First-principles data

monoclinic HfO2 in P21/c, Bi(Hf), charge 0, spin 1/2, about C1 symmetry, nucleus: Bi with 7 O at 2.12 to 2.41 Å, part of the defect and with the most spin by HSE06 (remark: this charge is never the stable one; the isotropic part lacks core polarization) => principal ²⁰⁹Bi hyperfine value (smallest in size) 30179 MHz, principal ²⁰⁹Bi hyperfine value (middle in size) 30201 MHz, principal ²⁰⁹Bi hyperfine value (largest in size) 30270 MHz